Calculated properties

formula; system; functional; strain energy [meV per atom]; σ_uniaxial (tensile > 0) [GPa]
TiO2 (anatase); -0.5% axial strain in the [110] direction; CHGNet 0.3.0 (machine-learned potential); 0.104; -0.543